Simulation summary

When Rb3HI2 (space group P-3m1) is calculated with r²SCAN+rVV10 shifted to the HSE06 gap, the long-wavelength limit of the optical refractive index n_∞ is 1.69, the clamped-ion dielectric permittivity ε(∞) is 2.85, the real part of the complex refractive index at 589 nm is 1.73, the long-wavelength Δn is 0.017, the Δn at 589 nm is 0.019 and the V_d is 24.

When ZrZn2F8 (space group C2/m) is calculated with r²SCAN shifted to the HSE06 gap, the long-wavelength limit of the optical refractive index n_∞ is 1.52, the clamped-ion dielectric permittivity ε(∞) is 2.31, the real part of the complex refractive index at 589 nm is 1.53, the long-wavelength Δn is 0.025, the Δn at 589 nm is 0.026 and the V_d is 79.

When V2U2O11 (space group P21/c) is calculated with r²SCAN shifted to the HSE06 gap, the long-wavelength limit of the optical refractive index n_∞ is 1.94, the clamped-ion dielectric permittivity ε(∞) is 3.75, the real part of the complex refractive index at 589 nm is 1.99, the long-wavelength Δn is 0.126, the Δn at 589 nm is 0.121 and the V_d is 26.

We ran r²SCAN+rVV10 shifted to the HSE06 gap on CdSb2S3Br2 (space group C2/m) and found that its long-wavelength limit of the optical refractive index n_∞ is 2.78, its clamped-ion dielectric permittivity ε(∞) is 7.71, its real part of the complex refractive index at 589 nm is 3.16, its long-wavelength Δn is 0.488, its Δn at 589 nm is 0.759 and its direct optical absorption onset E_onset at 1 μm⁻¹ is 2.22 eV.

We ran r²SCAN shifted to the HSE06 gap on CuAgRb2F8 (space group Immm) and found that its long-wavelength limit of the optical refractive index n_∞ is 1.64, its clamped-ion dielectric permittivity ε(∞) is 2.68, its real part of the complex refractive index at 589 nm is 1.67, its long-wavelength Δn is 0.325, its Δn at 589 nm is 0.369 and its V_d is 24.

We ran r²SCAN+rVV10 shifted to the HSE06 gap on SrGe5Br12 (space group C2/m) and found that its long-wavelength limit of the optical refractive index n_∞ is 2.31, its clamped-ion dielectric permittivity ε(∞) is 5.32, its real part of the complex refractive index at 589 nm is 2.44, its long-wavelength Δn is 0.084, its Δn at 589 nm is 0.101 and its V_d is 13.

When SnCuCsF6 (space group P312) is calculated with r²SCAN shifted to the HSE06 gap, the long-wavelength limit of the optical refractive index n_∞ is 1.44, the clamped-ion dielectric permittivity ε(∞) is 2.08, the real part of the complex refractive index at 589 nm is 1.47, the long-wavelength Δn is 0.026, the Δn at 589 nm is 0.043 and the direct optical absorption onset E_onset at 1 μm⁻¹ is 2.79 eV.

When Cs5As2Br2 (space group Cmce) is calculated with r²SCAN+rVV10 shifted to the HSE06 gap, the long-wavelength limit of the optical refractive index n_∞ is 2.16, the clamped-ion dielectric permittivity ε(∞) is 4.67, the real part of the complex refractive index at 589 nm is 2.20, the long-wavelength Δn is 0.263, the Δn at 589 nm is 0.020 and the direct optical absorption onset E_onset at 1 μm⁻¹ is 1.26 eV.

When ReNa2Rb3O6 (space group C2/m) is calculated with r²SCAN shifted to the HSE06 gap, the long-wavelength limit of the optical refractive index n_∞ is 1.88, the clamped-ion dielectric permittivity ε(∞) is 3.55, the real part of the complex refractive index at 589 nm is 1.96, the long-wavelength Δn is 0.031, the Δn at 589 nm is 0.035 and the V_d is 15.

We ran r²SCAN+rVV10 shifted to the HSE06 gap on Sr6AsP3 (space group P21/c) and found that its long-wavelength limit of the optical refractive index n_∞ is 2.61, its clamped-ion dielectric permittivity ε(∞) is 6.80, its real part of the complex refractive index at 589 nm is 3.21, its long-wavelength Δn is 0.048, its Δn at 589 nm is 0.163 and its direct optical absorption onset E_onset at 1 μm⁻¹ is 1.74 eV.

We ran r²SCAN+rVV10 shifted to the HSE06 gap on CeBiNSe2 (space group P4/nmm) and found that its long-wavelength limit of the optical refractive index n_∞ is 4.22, its clamped-ion dielectric permittivity ε(∞) is 17.8, its real part of the complex refractive index at 589 nm is 3.73, its long-wavelength Δn is 1.086, its Δn at 589 nm is 0.341 and its direct optical absorption onset E_onset at 1 μm⁻¹ is 1.02 eV.

We ran r²SCAN+U+rVV10 shifted to the HSE06 gap on Al2FeCl8 (space group C2/m) and found that its long-wavelength limit of the optical refractive index n_∞ is 1.72, its clamped-ion dielectric permittivity ε(∞) is 2.94, its real part of the complex refractive index at 589 nm is 1.74, its long-wavelength Δn is 0.047, its Δn at 589 nm is 0.050 and its V_d is 41.

When IrSb3S6 (space group P21/m) is calculated with r²SCAN+rVV10 shifted to the HSE06 gap, the long-wavelength limit of the optical refractive index n_∞ is 3.44, the clamped-ion dielectric permittivity ε(∞) is 11.8, the real part of the complex refractive index at 589 nm is 4.08, the long-wavelength Δn is 0.437, the Δn at 589 nm is 0.617 and the direct optical absorption onset E_onset at 1 μm⁻¹ is 1.49 eV.

We ran r²SCAN+rVV10 shifted to the HSE06 gap on ScCoCsTe3 (space group Cmcm) and found that its long-wavelength limit of the optical refractive index n_∞ is 2.75, its clamped-ion dielectric permittivity ε(∞) is 7.54, its real part of the complex refractive index at 589 nm is 3.28, its long-wavelength Δn is 0.487, its Δn at 589 nm is 1.434 and its direct optical absorption onset E_onset at 1 μm⁻¹ is 1.68 eV.

When HfBaCl6 (space group C2/c) is calculated with r²SCAN+rVV10 shifted to the HSE06 gap, the long-wavelength limit of the optical refractive index n_∞ is 1.82, the clamped-ion dielectric permittivity ε(∞) is 3.31, the real part of the complex refractive index at 589 nm is 1.85, the long-wavelength Δn is 0.028, the Δn at 589 nm is 0.032 and the V_d is 33.

When AuBiNa2Cl6 (space group P1) is calculated with r²SCAN+rVV10 shifted to the HSE06 gap, the long-wavelength limit of the optical refractive index n_∞ is 1.90, the clamped-ion dielectric permittivity ε(∞) is 3.61, the real part of the complex refractive index at 589 nm is 1.96, the long-wavelength Δn is 0.101, the Δn at 589 nm is 0.108 and the V_d is 23.

In the lab, CaO2 (tetragonal, I4/mmm) shows a refractive index of 1.895 (at 589 nm). When CaO2 (space group Cmcm) is calculated with r²SCAN shifted to the HSE06 gap, the long-wavelength limit of the optical refractive index n_∞ is 1.66, the clamped-ion dielectric permittivity ε(∞) is 2.76, the real part of the complex refractive index at 589 nm is 1.68, the long-wavelength Δn is 0.161, the Δn at 589 nm is 0.167 and the V_d is 56.

When TmHo2Rb3Te6 (space group C2/m) is calculated with r²SCAN+rVV10 shifted to the HSE06 gap, the long-wavelength limit of the optical refractive index n_∞ is 2.46, the clamped-ion dielectric permittivity ε(∞) is 6.07, the real part of the complex refractive index at 589 nm is 2.73, the long-wavelength Δn is 0.145, the Δn at 589 nm is 0.254 and the direct optical absorption onset E_onset at 1 μm⁻¹ is 2.98 eV.

When Ca3Na6P4S16 (space group R3m) is calculated with r²SCAN shifted to the HSE06 gap, the long-wavelength limit of the optical refractive index n_∞ is 2.13, the clamped-ion dielectric permittivity ε(∞) is 4.52, the real part of the complex refractive index at 589 nm is 2.20, the long-wavelength Δn is 0.009, the Δn at 589 nm is 0.010 and the V_d is 21.

We ran r²SCAN shifted to the HSE06 gap on Ba2PuO10P2 (space group C2/m) and found that its long-wavelength limit of the optical refractive index n_∞ is 1.77, its clamped-ion dielectric permittivity ε(∞) is 3.13, its real part of the complex refractive index at 589 nm is 1.81, its long-wavelength Δn is 0.098, its Δn at 589 nm is 0.090 and its V_d is 22.

We ran r²SCAN+rVV10 shifted to the HSE06 gap on IrCaCl6 (space group C2/m) and found that its long-wavelength limit of the optical refractive index n_∞ is 2.05, its clamped-ion dielectric permittivity ε(∞) is 4.20, its real part of the complex refractive index at 589 nm is 2.07, its long-wavelength Δn is 0.164, its Δn at 589 nm is 0.350 and its direct optical absorption onset E_onset at 1 μm⁻¹ is 1.52 eV.

In experiments on CaMn2O4 (marokite, Pbcm), the refractive index is 2.42 (single crystal, at 589 nm, middle principal value, approximate value). When CaMn2O4 (space group Cmcm) is calculated with r²SCAN+U shifted to the HSE06 gap, the long-wavelength limit of the optical refractive index n_∞ is 2.40, the clamped-ion dielectric permittivity ε(∞) is 5.78, the long-wavelength Δn is 0.323, the Δn at 589 nm is 1.401, the direct optical absorption onset E_onset at 1 μm⁻¹ is 1.63 eV and the theoretical absorption edge offset above E_g is 0.00 eV.

When VMnO4 (space group Cm) is calculated with r²SCAN+U shifted to the HSE06 gap, the long-wavelength limit of the optical refractive index n_∞ is 2.63, the clamped-ion dielectric permittivity ε(∞) is 6.92, the real part of the complex refractive index at 589 nm is 3.07, the long-wavelength Δn is 0.464, the Δn at 589 nm is 0.713 and the direct optical absorption onset E_onset at 1 μm⁻¹ is 2.21 eV.

When Na5Cr(PO4)2F2 (space group P-3) is calculated with r²SCAN+U shifted to the HSE06 gap, the long-wavelength limit of the optical refractive index n_∞ is 1.56, the clamped-ion dielectric permittivity ε(∞) is 2.42, the real part of the complex refractive index at 589 nm is 1.57, the long-wavelength Δn is 0.005, the Δn at 589 nm is 0.006 and the V_d is 59.

We ran r²SCAN shifted to the HSE06 gap on Sr2Cu2HfS5 (space group C2/m) and found that its long-wavelength limit of the optical refractive index n_∞ is 2.63, its clamped-ion dielectric permittivity ε(∞) is 6.91, its real part of the complex refractive index at 589 nm is 2.77, its long-wavelength Δn is 0.224, its Δn at 589 nm is 0.273 and its direct optical absorption onset E_onset at 1 μm⁻¹ is 1.33 eV.

We ran r²SCAN+rVV10 shifted to the HSE06 gap on C12H18ClNO2 (space group P21) and found that its long-wavelength limit of the optical refractive index n_∞ is 1.66, its clamped-ion dielectric permittivity ε(∞) is 2.74, its real part of the complex refractive index at 589 nm is 1.68, its long-wavelength Δn is 0.131, its Δn at 589 nm is 0.145 and its V_d is 35.

When α-Cs3Sb2Cl9 (space group P-3m1) is calculated with r²SCAN+rVV10 shifted to the HSE06 gap, the long-wavelength limit of the optical refractive index n_∞ is 1.99, the clamped-ion dielectric permittivity ε(∞) is 3.98, the real part of the complex refractive index at 589 nm is 2.12, the long-wavelength Δn is 0.001, the Δn at 589 nm is 0.012 and the V_d is 8.6.

When NaSi3As3 (space group Pbam) is calculated with r²SCAN shifted to the HSE06 gap, the long-wavelength limit of the optical refractive index n_∞ is 2.98, the clamped-ion dielectric permittivity ε(∞) is 8.91, the real part of the complex refractive index at 589 nm is 3.44, the long-wavelength Δn is 0.246, the Δn at 589 nm is 0.313 and the direct optical absorption onset E_onset at 1 μm⁻¹ is 2.26 eV.

We ran r²SCAN+U+rVV10 shifted to the HSE06 gap on MoK2I4Cl2 (space group C2/m) and found that its long-wavelength limit of the optical refractive index n_∞ is 2.27, its clamped-ion dielectric permittivity ε(∞) is 5.16, its real part of the complex refractive index at 589 nm is 2.02, its long-wavelength Δn is 0.105, its Δn at 589 nm is 0.378 and its direct optical absorption onset E_onset at 1 μm⁻¹ is 1.03 eV.

We ran r²SCAN+U+rVV10 shifted to the HSE06 gap on CrN3H9Br3 (space group P-1) and found that its long-wavelength limit of the optical refractive index n_∞ is 1.82, its clamped-ion dielectric permittivity ε(∞) is 3.30, its real part of the complex refractive index at 589 nm is 1.86, its long-wavelength Δn is 0.014, its Δn at 589 nm is 0.015 and its V_d is 22.

We ran r²SCAN shifted to the HSE06 gap on Sr2CaIrO6 (space group I4/m) and found that its long-wavelength limit of the optical refractive index n_∞ is 2.33, its clamped-ion dielectric permittivity ε(∞) is 5.43, its real part of the complex refractive index at 589 nm is 2.81, its long-wavelength Δn is 0.037, its Δn at 589 nm is 0.219 and its direct optical absorption onset E_onset at 1 μm⁻¹ is 2.08 eV.

When CmIrH6 (space group R-3m) is calculated with r²SCAN shifted to the HSE06 gap, the long-wavelength limit of the optical refractive index n_∞ is 2.58, the clamped-ion dielectric permittivity ε(∞) is 6.66, the real part of the complex refractive index at 589 nm is 2.72, the long-wavelength Δn is 0.046, the Δn at 589 nm is 0.059 and the V_d is 14.